Calculated properties

[r2SCAN+rVV10] Hf2SiPTe2 [P-4m2]: formation enthalpy = -0.91 eV atom⁻¹
[SevenNet-l3i5 (machine-learned potential)] InGaSe3 [R3m] (remark: doubtful: it includes the strain energy of another functional's geometry): formation enthalpy = -0.42 eV atom⁻¹
[rVV10] C8H7BrO2 [P-1]: formation enthalpy = -0.32 eV atom⁻¹
[revTPSS] BaTiSb2 [Cmcm] (remark: doubtful: it includes the strain energy of another functional's geometry): formation enthalpy = -0.67 eV atom⁻¹
[rVV10] ZrMo4Se10 [P-3m1]: formation enthalpy = -0.51 eV atom⁻¹
[PBEsol] Cu3Bi [P6_3/mmc]: formation enthalpy = 0.15 eV atom⁻¹
[MACE-MPA-0 (machine-learned potential)] In4GaAs3P2 [Imm2]: formation enthalpy = -0.02 eV atom⁻¹
[rVV10] YPdAl5 [P4/mmm]: formation enthalpy = -0.49 eV atom⁻¹
[MACE-MPA-0 (machine-learned potential)] TaFe4Cd [F-43m]: formation enthalpy = -0.01 eV atom⁻¹
[LAK] In3AlP2Sb2 [Cm] (remark: doubtful: it includes the strain energy of another functional's geometry): formation enthalpy = -0.34 eV atom⁻¹
[LDA] TaWB [P4/mbm]: formation enthalpy = -0.46 eV atom⁻¹
[RPA@r2SCAN] La2STeH2 [P-3m1] (remark: doubtful: it includes the strain energy of another functional's geometry): formation enthalpy = -1.60 eV atom⁻¹
[PET-OMat-S (machine-learned potential)] Zr4V5 [I4/mmm]: formation enthalpy = 0.15 eV atom⁻¹
[HSE06] BiSbOSe2 [Cmc2_1] (remark: doubtful: it includes the strain energy of another functional's geometry): formation enthalpy = -0.53 eV atom⁻¹
[r2SCAN+D3(BJ)-ATM] HfTiSn4Al6 [I-42m]: formation enthalpy = -0.14 eV atom⁻¹
[optB88-vdW] TaZnIn2 [P4/mmm] (remark: doubtful: it includes the strain energy of another functional's geometry): formation enthalpy = 0.29 eV atom⁻¹